Computed values

Formula & System & Functional & Remark & ⁷¹Ga QCC (C_Q) [MHz] \\
\hline
a-InGaZnO$_{4}$ cooled at a rate of 3 × 10¹² K/s & Ga atom (bonded to 4 O; 3.33 Å from the defect) at interstitial H (charge +1; as a hydroxyl; nearest metals Zn at 2.4 Å, Zn at 2.5 Å, In at 2.6 Å, In at 2.8 Å and Ga at 3.3 Å) & HSE06 on r2SCAN geometries & such values missed their lab check; a learned potential made the glass & 22.7 \\